DFT results

[DFT (PBEsol)] triclinic Li2H6SeSO10 in P1, #1, (010) biaxial strain, ε = -0.8%: a-axis lattice constant = 5.319 angstrom, unit cell dimension b = 5.467 angstrom, cell parameter along the c axis = 7.553 angstrom, ρ_calc = 2.483 g/cm^3, average nearest-neighbor distance ⟨dNN⟩ = 1.326 angstrom, d_min(Se–first shell) = 1.632 angstrom
[PBEsol+D3(BJ)] trigonal Ga4TeSe2S in P3m1, #156: average electron effective mass = 0.11 m_e
[PET-MAD-S 1.6+D3(BJ) (machine-learned potential)] hexagonal BiTeF in P6_3mc, #186: c44 = 3.15 GPa, ν_VRH = 0.352
[r2SCAN+D3(BJ)] trigonal Ga3NAs2 in P3m1, #156: electronic DOS in a window of about ±0.2 eV centered on the Fermi energy = 0.081 states/eV per atom